{"formula": "amorphous InGaZnO₄ containing an H_i defect", "case": "charge state -1, H bonded to two Zn atoms (1.63 and 1.68 Å), closest O 2.54 Å away from H", "xc": "r2SCAN", "remark": "a learned potential made the glass; this method's wavenumbers just missed their lab check", "highest hydrogen mode frequency, harmonic [1/cm]": 1743, "Bader charge of H [e]": -0.44}